First-principles data

| Compound | Space group | Functional | Largest site-resolved magnetic moment [Bohr magnetons] | Saturation magnetic polarisation J_s [T] | Fermi-level spin polarization magnitude [%] | Energy of the lowest non-ferromagnetic order relative to the ferromagnetic state [meV per magnetic atom] |
|---|---|---|---|---|---|---|
| U3Ni3Sn4 | I-43d, cubic | DFT-r2SCAN | 2.16 | 0.00 | 0.00 | -84 |